When the tin-cadmium pair (Sn_{Ga}–Cd_{Ga}) in wurtzite gallium nitride in P63mc (in its lowest form at each charge) is calculated with hybrid DFT (HSE06) (remark: not checked against measurements), the formation energy relative to the unstrained crystal at -1.5% hydrostatic volume strain, defect charge 0 is 278 meV, the formation energy relative to the unstrained crystal at +1.5% hydrostatic volume strain, defect charge 0 is -269 meV, the change in defect formation energy at -2% biaxial strain in the (001) plane for charge state 0 is 579 meV, the change in defect formation energy at +2% biaxial strain in the (001) plane for charge state 0 is -566 meV, the change in defect formation energy at -1% strain under uniaxial stress along [100] for charge state 0, most favorable orientation is 95 meV and the change in defect formation energy at +1% strain under uniaxial stress along [100] for charge state 0, most favorable orientation is -102 meV.
We ran HSE06-D3(BJ)//r²SCAN+rVV10 on the etch step (*N)2(*NH)Si(CF3) + HF(g) + H2O(g) → (*N)2SiF(CF3) + *NH2 + H2O(g) (HF breaking the Si-N back bond (to *NH), with H2O as the proton's relay) on NH2/NH-terminated β-Si3N4(0001) (6.0 NH2/nm², 6.0 NH/nm²) (1.50 nm² cell) (remark: r2SCAN+rVV10 missed its lab check on barriers; a lower path may exist; the path runs on past a lower adduct) and found that its transition-state energy minus the sum of the isolated reactant energies is 1.02 eV and its energy barrier for the reverse reaction, starting from an intermediate is 1.28 eV.